## tetragonal Ba2SeS [I4_1/amd]
r2SCAN+rVV10 and r2SCAN results
effective longitudinal optical phonon frequency: 26 meV

## orthorhombic potassium aurate [Pmmm]
r²SCAN results
effective longitudinal optical phonon frequency: 38 meV

## orthorhombic K2GeAs2 [Ibam]
r2SCAN+rVV10 and r2SCAN results
effective longitudinal optical phonon frequency: 20 meV

## ScSiTe3 [P-31m]
r2SCAN+rVV10 and r2SCAN results
effective longitudinal optical phonon frequency: 29 meV

## cubic Sr2CoTaO6 [Fm-3m]
r2SCAN+U results
effective longitudinal optical phonon frequency: 70 meV

## Ba5V3O12F [P63/m]
r²SCAN results
effective longitudinal optical phonon frequency: 40 meV

## Rb2As3 [Fmmm]
r2SCAN+rVV10 and r2SCAN results
effective longitudinal optical phonon frequency: 13 meV

## alpha-PtO2 [P-3m1]
r2SCAN+rVV10 and r2SCAN results
effective longitudinal optical phonon frequency: 79 meV

## cubic Mg4Se3S [Pm-3m]
r²SCAN results
effective longitudinal optical phonon frequency: 38 meV

## orthorhombic RbSm2CuS4 [Cmcm]
r²SCAN results
effective longitudinal optical phonon frequency: 32 meV

## LiNbO2 [P63/mmc]
r²SCAN results
effective longitudinal optical phonon frequency: 64 meV

## ScGaO3 [R-3]
r²SCAN results
effective longitudinal optical phonon frequency: 83 meV

## monoclinic La3BiO3 [C2/m]
r²SCAN results
effective longitudinal optical phonon frequency: 38 meV

## monoclinic Cs2ZrMo3O12 [C2/c]
r²SCAN results
effective longitudinal optical phonon frequency: 42 meV

## monoclinic LiBeN [P2_1/c]
r²SCAN results
effective longitudinal optical phonon frequency: 95 meV

## hexagonal NaSrP [P-62m]
r2SCAN+rVV10 and r2SCAN results
effective longitudinal optical phonon frequency: 33 meV